Computed values

Re_n (n = 2) on bare rutile-phase TiO2(110), lowest form found, unreacted with the surface / HSE06+D3(BJ)//r²SCAN+rVV10 (remark: the same calculation in r2SCAN+rVV10 missed its lab check; rests on an intact structure that is metastable against reacting with the surface; the program warned about an electronic state; depends on the slab's thickness) / binding energy per atom relative to isolated adatoms (positive = bound) 1.93 eV / E_detach (one atom to an isolated adatom) 3.87 eV
gaseous SCl, name: sulfur monochloride / G0W0@ωB97X-D3(BJ)//ωB97X-D3(BJ) (remark: not checked against measurements) / electron binding energy of occupied level 7, numbered downward from the highest with degenerate levels taken together 14.7 eV / electron binding energy of occupied level 8, numbered downward from the highest with degenerate levels taken together 15.1 eV / electron binding energy of occupied level 9, numbered downward from the highest with degenerate levels taken together 21.0 eV / electron binding energy of occupied level 10, numbered downward from the highest with degenerate levels taken together 22.0 eV / electron binding energy of occupied level 11, numbered downward from the highest with degenerate levels taken together 27.5 eV
scission by HF(aq) with HCl(aq) of the Si–N bond in the Si(OH)F2-NHSiH3 cluster model of SiN_x, 3 further explicit waters, etchant at 1 mol/L, its parts already together, an alternative to the lowest path found, associative path / DLPNO-CCSD(T)/CBS//B3LYP-D4 plus ωB97M-V/SMD solvation (remark: this method missed its lab check; rough, as a constrained structure stands in for a saddle; ωB97M-V's Si-N barriers are far below those from measured etch rates) / largest free energy barrier at 25 °C measured from the reactants or any preceding minimum 48.4 kJ/mol
adsorbed Pd cluster of size n = 6 on Ag(111), lowest form found, unreacted with the surface / r²SCAN+rVV10 (remark: this method missed its lab check; rests on an intact structure that is metastable against reacting with the surface; this method wrongly makes the bulk metal magnetic) / per-atom energy with the bulk metal as zero 0.78 eV
(101)-oriented alpha-cristobalite SiO2 with 4.9 Q3 Si-OH surface sites per nm², band of the Si-O stretch of OH bonded to Hf and Si (one mode per cell) at the reacting site before the step O-HfI3* + H2S → O-HfI2(SH)* + HI (earlier: HfI4 binds at O-H and loses I as HI), 1.6 nm² cell / PBEsol (remark: such values missed their lab check in r2SCAN+rVV10; less sure, as it couples to atoms that were held) / ω_harm 797 cm^-1
amorphous In-Ga-Zn-O (In:Ga:Zn = 1:3:2), Zn atom (bonded to 3 O; to 4 O without the defect; 2.40 Å from the defect) at an O vacancy with one H 3.6 Å away (charge -1; as H on metal; the missing O was bonded to 1 Ga and 3 Zn; the metals nearest to the vacant site are Zn at 1.2 Å, Ga at 1.6 Å, Zn at 2.4 Å, Ga at 3.0 Å and Ga at 3.5 Å) / r2SCAN (remark: such values missed their lab check; a learned potential made the glass; metals trap two of the electrons, and in HSE06 such forms are almost never as stable as charge +1) / ⁶⁷Zn NMR quadrupolar coupling parameter C_Q 35.9 MHz / electric-field-gradient (EFG) asymmetry η 0.39
hydroxyl-covered wurtzite-type ZnO(0001) bearing 5.6 bridge-bonded OH groups per square nanometer, surface Zn atom (bonded to 3 O, and to Cl of the adsorbate; 1.3 Å below the adsorbate-free surface's top heavy atom) beside reacted SiHCl3 (split into Cl2HSi (on O) and Cl (on Zn)), coverage 0.92 per nm² / HSE06 ΔSCF on r²SCAN+rVV10 geometries (remark: its lab check passed, but had no case like this; the slab has an unscreened polarization field; the slab's own field lowers the top's lines by roughly 0.2 eV against the substrate's; other products may be lower) / Zn 2p3/2 binding energy shift relative to the substrate peak 0.08 eV
O vacancy near the Al2O3/In-terminated InP(001) interface, 4.6 Å into the amorphous Al2O3 from interface 1, the upper cation-terminated (001) face of InP against Al2O3, at a site bonded to 3 Al, Fermi level at the VBM of InP, against O2 molecules / HISS (remark: one site in one model; a charge may be bound only by the small cell; not checked against measurements) / E^f (q = +1) 3.70 eV
IrAl (Pm-3m), magnesium replacing aluminum / r2SCAN / net Bader charge of magnesium 1.64 e / magnetic moment on the Mg atom 0 μB / relaxation volume ΔV_rel 1.2 Å^3 / shortest Mg-Ir interatomic distance 2.64 angstrom / shortest Mg-Al interatomic distance 2.97 angstrom
amorphous In-Ga-Zn oxide (In:Ga:Zn = 2:3:1), O atom (of those within 4 Å) whose 1s level changes most at an O vacancy (charge 0) / LAK on r²SCAN geometries (remark: such values missed their lab check; a learned potential made the glass; some sites may ionize in a larger cell; some sites include a lasting rearrangement of the glass) / mean magnitude of the ¹⁷O quadrupolar coupling constant C_Q over the 3 sites coordinated by 3 In and 1 Zn 2.37 MHz / mean magnitude of the ¹⁷O quadrupolar coupling constant C_Q over the 5 sites coordinated by 1 In and 2 Ga 4.76 MHz / site-averaged ¹⁷O quadrupolar coupling magnitude abs(C_Q) over 4 sites bonded to 1 In, 1 Ga and 1 Zn 3.80 MHz
zinc-blende GaAs, zinc–vacancy defect pair (Zn_Ga–V_As), charge +1, spin 1/2, about Cs symmetry, nucleus: Ga with 4 As at 2.45 to 2.47 Å, 4.03 Å from the atom with the most spin, mean of 2 alike / PBEsol on HSE06 geometries (remark: this charge is never the stable one) / spin-up minus spin-down electron count in the atom's Voronoi cell 0.015 electrons
amorphous In-Ga-Zn-O (In:Ga:Zn = 1:1:2), Zn atom (bonded to 4 O; 3.24 Å from the defect) at an O vacancy holding two H (charge 0; as two H on metals; the missing O was bonded to 2 In and 2 Zn; nearest metals Zn at 1.8 Å, In at 2.2 Å, In at 2.4 Å, Zn at 2.6 Å and Ga at 3.3 Å) / HSE06 on r²SCAN geometries (remark: such values missed their lab check; a learned potential made the glass) / ⁶⁷Zn NMR quadrupolar coupling parameter C_Q -21.2 MHz
Cu (Fm-3m), cleavage along a (100) plane doped with Li at Cu sites, 3.92 Li per nm² or 1 per 4 primitive cells of the plane, neutral cell, cut between atomic planes 1.79 Å apart / RPBE on rescaled r²SCAN geometries (remark: not checked against measurements) / change in the work of rigid separation from the pure host value, per lithium atom -0.32 eV / critical stress σc for rigid cleavage, estimated at the r²SCAN peak-stress opening 16.3 GPa / relative change in cohesive strength vs. the pure crystal (estimated at the r2SCAN peak-stress separation) -10.7 %
bond scission of adsorbed CH2CH2I that gives CH2CHI* and H* on platinum (111) / rev-vdW-DF2 / C-H separation at the saddle point for the dissociating bond 1.43 angstrom / imaginary frequency of the transition state (magnitude, rigid slab) 729 cm^-1 / net atomic Bader charges summed over the adsorbate in the transition state 0.36 e / change in forward activation energy on including zero-point energy -0.16 eV
Y- and W-codoped o-Hf0.5Zr0.5O2 (Pca2₁), Y at 6.25% and W at 3.12% of the cation sublattice, stress-free, one quasi-random Zr15Hf14Y2WO64 cell, uniform polarization reversal through the tetragonal structure / LDA (remark: not checked against measurements) / activation barrier for ferroelectric switching 45.9 meV per formula unit / reaction energy of polarization switching, E_final − E_initial, without dopant rearrangement -5.5 meV per formula unit / Ps along c (ΔP/2) 55.6 μC/cm²
P diffusion in bulk fcc Rh / r2SCAN (remark: this method missed its lab check) / activation enthalpy of diffusion, including any defect formation enthalpy 2.07 eV
reaction Ir(MeCp)(chd)* → Ir(cyclo[C(CH2)CHCHCHCH])(chd)* + H* on Ir(211) precovered with 7.7 O per nm², 1.82 nm² cell, chd: 1,3-cyclohexadiene / harmonic transition-state theory on r²SCAN+rVV10//rev-vdW-DF2 (remark: the same calculation in rev-vdW-DF2 missed its lab check on clean surfaces' barriers; an adsorbate's ring lies on the surface, and has nearly left its metal; an adsorbed state may be short-lived; may be too fast, as any rise to the separated fragments isn't counted) / log10 k_fwd (s⁻¹) at 200 °C 4.6 / log10 k_fwd (s⁻¹) at 300 °C 6.0 / log10 k_fwd (s⁻¹) at 400 °C 7.0
H-terminated Si(110) (one H per surface Si atom), etch step (*Si)(*SiH)2Si(OCH3) + HCl(g) → (*Si)(*SiH)SiCl(OCH3) + *SiH2 (HCl breaking the Si-Si chain bond), 1.25 nm² cell / r²SCAN+rVV10 / barrier ZPE correction (referenced to the adsorbed initial state) -0.06 eV / zero-point energy correction to the TS energy with respect to the isolated reactants -0.01 eV / change in zero-point energy upon adsorption, before reaction 0.05 eV / change in zero-point energy from the separated reactants to the product 0.07 eV
interstitial H in amorphous In-Ga-Zn oxide (In:Ga:Zn = 1:1:4), 156-atom sample no. 5 / r²SCAN + transition-state theory (remark: a learned potential made the glass; not checked against measurements) / proton-to-deuteron diffusion coefficient ratio at 100 °C 1.5 / proton-to-deuteron diffusion coefficient ratio at 200 °C 1.5 / proton-to-deuteron diffusion coefficient ratio at 300 °C 1.4
MoCl4 adsorbed on Mo(321) already carrying 7.2 CO adsorbates per square nanometre, 1.11 nm² cell / rev-vdW-DF2 (remark: this method missed its lab check on clean surfaces; the layer rearranges into a higher form than its reference, and a lower one may exist; an adsorbed state may be short-lived; it may split as it lands) / E_ads − E_ads(clean surface), positive if weaker 2.06 eV
gas-phase dissociation AlCl(NMe2)2 → AlCl(NMe2) + NMe2 / CCSD(T)//ωB97X-D3(BJ) (remark: not checked against measurements) / D_0 3.96 eV
VSi2 (P6_222), free-standing (0001) slab, 1.05 nm thick,, 5 atomic layers / r2SCAN (remark: magnetic here, unlike the bulk, perhaps spuriously) / highest atom-resolved magnetic moment 1.46 μB / algebraically smallest magnetic moment on any atom (largest moment defined as positive) -0.02 μB / net magnetic moment per 15-atom cell (sum of atomic moments) 3.39 μB
zinc interstitial in amorphous Ru50Ti50, relaxed from the largest voids, mean over sites / RPBE on r²SCAN geometries (remark: the same calculation in r2SCAN missed its lab check; a learned potential made the glass; some hops don't start from their lowest state; single hops understate the barrier to diffusion) / minimum migration energy for one hop 0.93 eV
GaN (F-43m), in shear on (111) along [1-10], other stresses relaxed / r2SCAN / min. phonon freq. (35% shear strain, small-supercell q-points, excl. Γ acoustic modes, imaginary if < 0) 2.31 THz